Computed values

Task: estimate the r2SCAN+rVV10 on rev-vdW-DF2 geometries result for an ordered monolayer of the carboxylic acid C7H5F9O2 (R-COOH → RCOO* + ½ H2, R = 1H,1H,2H,2H-perfluorohexyl) on bare Au(111) surface (packing density 2.75 molecules/nm², 1 per supercell) (remark: not checked against measurements; without the herringbone reconstruction).
Answer: energy change per molecule on reaction of the gas with the uncoated surface (negative if energy is released) -0.31 eV and bare-substrate work function 5.28 eV

Task: estimate the RPBE//rev-vdW-DF2 result for the reaction Ni(CH2CHCH2)(Cp)* → Ni(CH2CHCH)(Cp)* + H* on Ni-terminated δ-Ni2Si(100) (axes b < a < c) precovered with 4.8 I per nm² (1.05 nm² cell) (remark: the barrier may be too high, as the path starts above the reactants' lowest state; the layer rearranges into a higher form than its reference, and a lower one may exist; the reactant is unbound in this method, so this means little).
Answer: forward activation barrier from the adsorbed reactant 1.98 eV

Q: What does DFT (LDA) give for vacancy-compensated Ba-doped Pca2₁ HfO2, Ba on 6.25% of cation sites and vacancies on 3.12% of O sites ((001) thin film, in-plane biaxial strain -2%, one Hf30Ba2O62 quasirandom supercell, homogeneous ferroelectric switching along the Pbcm path in which O²⁻ penetrates the cation planes) (remark: the same calculation in r2SCAN+rVV10 missed its lab check; real films switch at far lower fields)?
A: The forward-switching intrinsic Ec, from the steepest gradient of the energy–polarization path is 21.4 MV/cm and the intrinsic coercive field from max. dE/dP along the path, backward switching is 18.5 MV/cm.

Q: What does DFT-r2SCAN give for an O atom (bonded to 2 Ga and 1 Zn at 1.81 to 1.93 Å) in amorphous ternary oxide containing gallium and zinc in a mole ratio of 1 to 1 (defect-free quenched configuration #6) (remark: such values missed their lab check; a learned potential made the glass)?
A: The ¹⁷O C_Q is 4.78 MHz and the asymmetry parameter of the nuclear quadrupole interaction is 0.68.

Q: What does DFT-r2SCAN give for oxygen vacancy with incorporated fluorine near the interface between amorphous Hf0.5Zr0.5O2 and the amorphous SiO2 beneath it (0.3 angstroms inside the Hf0.5Zr0.5O2 (amorphous) from interface 1) (remark: one site in one model; includes a wider rearrangement of the stack; its depth differs with its charge; not checked against measurements)?
A: The dissociation energy for release of a free F atom, EF = E_CBM of a-Hf0.5Zr0.5O2 is 6.67 eV.

Q: What does RPBE//rev-vdW-DF2 give for the ALD surface step NH3* + F* → NH2* + HF* on Mo(321) with 10.8 nm⁻² of preadsorbed F (surface cell area 1.11 nm²) (remark: a lower minimum lies just before the saddle)?
A: The activation energy relative to the separately adsorbed reactants is 1.05 eV.

Q: What does r2SCAN+rVV10 give for a SnS2 monolayer capped by PtSSe (S-Pt-Se from the bottom), with the cap layer shifted 5/6 of the long in-plane cell diagonal from AbC CaB stacking (bottom-up stacking notation with anions in capitals, lattice-matched by strain, the AbC AbC registry lies at 1/3) (remark: not checked against measurements)?
A: The E − E(AbC AbC) is 58.78 meV per unit cell, the distance from the top atomic plane of the lower layer to the bottom atomic plane of the upper layer is 3.410 angstrom and the out-of-plane potential difference (top minus bottom, in vacuum) is 657.8 mV.

Q: What does rev-vdW-DF2 give for the band of the Si-O stretch of OH bonded to Si (mixed with the bend of OH bonded to Si; motion of the slab's own bonds; one mode per cell) at the reacting site before the step Hf-O-H* + Zr(NMe2)4 → Hf-O-Zr(NMe2)3* + HNMe2 (earlier: HfCl4 binds at O-H and loses Cl as HCl, then H2O replaces the grafted group's Cl with OH, releasing HCl (three times)) on alpha-cristobalite SiO2 (101) surface carrying 4.9 × 10¹⁴ single silanols/cm² (cell area 1.6 nm²) (remark: such values missed their lab check in r2SCAN+rVV10)?
A: The harmonic frequency is 911 cm⁻¹.

Q: What does DFT-r2SCAN give for an O atom (bonded to 3 In and 1 Ga at 1.94 to 2.52 Å) in amorphous In-Ga-Zn-O (In:Ga:Zn = 2:1:3) (defect-free quenched configuration #5) (remark: such values missed their lab check; a learned potential made the glass)?
A: The ¹⁷O C_Q is 3.22 MHz and the asymmetry parameter of the nuclear quadrupole interaction is 0.48.

Q: What does rev-vdW-DF2 give for cyclo-C(CHCH2)CH(O)CHCHCH adsorbed on Rh(100) (remark: this method missed its lab check)?
A: The energy of formation from CH4(g), H2O(g) and H2(g) is 5.74 eV.

Task: estimate the r2SCAN+rVV10 result for a freestanding 6-cation-layer (100) slab cleaved from bulk C2/m β-Ga2O3 (indexed on a 12.2 × 3.0 × 5.8 Å cell, 2×1 cell, bare, doped with 1 Si for Ga and 1 N for O per 35 Å² cell, dopants in the outermost cation layer) (remark: not checked against measurements).
Answer: mean doping-induced bond-vector change in cation layer 1 from the dopant-side face 0.14 angstrom, mean doping-induced bond-vector change in cation layer 2 from the dopant-side face 0.05 angstrom, mean doping-induced bond-vector change in cation layer 3 from the dopant-side face 0.01 angstrom, mean doping-induced bond-vector change in cation layer 4 from the dopant-side face 0.00 angstrom, mean doping-induced bond-vector change in cation layer 5 from the dopant-side face 0.00 angstrom and mean doping-induced bond-vector change in cation layer 6 from the dopant-side face 0.00 angstrom

Task: estimate the r2SCAN+rVV10 result for the band of the Hf-F stretch of F bonded to Hf and Mo (3 modes per cell) at the reacting site after the step O-H* + MoF6 → O-MoF5* + HF on hydroxylated monoclinic HfO2(-111), with 2.3 terminal OH and 2.3 bridging OH per nm² (1.3 nm² cell) (remark: other bonds also changed, which the equation doesn't show; the product may have lower forms).
Answer: mean bond length ⟨r⟩ of the stretching bonds 2.083 angstrom and Cartesian spring constant between the bonded atoms along the internuclear axis 7.7 eV/Å²